Computed values

1. silicon(IV) oxide (SiO2) (C2, no. 5), substitutional selenium impurity at the silicon site (site 4 of 4), 25% Se substitution: GGA-PBEsol unit-cell parameter a 8.840 Å, lattice parameter b 11.73 Å, cell length c 4.639 Å, average distance from the dopant site to its 4 nearest neighbors 1.839 Å, relative variation of the volume per atom -2.310 %